compound, case, theory, remark, isotropic hyperfine parameter a for ²⁷Al [MHz], axial part b of the aluminum-27 hyperfine interaction (A∥ = A_iso + 2b) [MHz]
2H-AlN, "Hf replacing Al adjacent to the N vacancy, charge +1, spin 1/2, about Cs symmetry, nucleus: Al with 3 N at 1.86 to 1.89 Å, 2.98 Å from the atom with the most spin", PBEsol on HSE06 geometries, the isotropic part lacks core polarization, -16.6, -1.46